Calculated properties

## hydrogenated amorphous silicon carbide (a-SiC:H, 42 at.% H, Si40C44H60 cell), reaction Si-CH3 + HCl → Si-Cl + CH4 of one molecule with one Si-CH3 bond, at one 1.87 Å bond picked for a low transition state, with the attacked Si bonded to 1 H and 3 C, and the leaving C to 3 H and 1 Si at angles of 107°, 112° and 114° to the bond
rev-vdW-DF2 on r2SCAN+rVV10 geometries results
remark: not checked against measurements; the glass is a bond-switching model
insertion energy of the intact molecule from the gas phase to a site beside the bond in the empty glass: 0.00 eV

## organosilicate glass (SiCOH) with two methyl groups to three Si (modelled as Si27C18O45H54), reaction Si-CH3 + H2O → Si-OH + CH4 of one molecule with one Si-CH3 bond, at one 1.83 Å bond picked as typical, with the attacked Si bonded to 3 O and 1 C, and the leaving C to 3 H and 1 Si at angles of 108°, 111° and 113° to the bond
PBE0-D3(BJ) on r2SCAN+rVV10 geometries results
remark: not checked against measurements; the glass is a bond-switching model
insertion energy of the intact molecule from the gas phase to a site beside the bond in the empty glass: -0.40 eV